Computed values

With PBEsol, we obtain for randomly distributed S_Al substitutional defects in aluminum [Fm3̄m] (concentration of 12.0 per 100 host sites) (remark: the lattice partly rebuilt itself on relaxing; a cell changed shape, which a film might not allow) a typical nearest-neighbor distance d(S–S) of 3.27 Å, a typical separation of S from its nearest Al neighbour of 2.35 Å and a typical nearest-neighbor distance d(Al–Al) of 2.73 Å.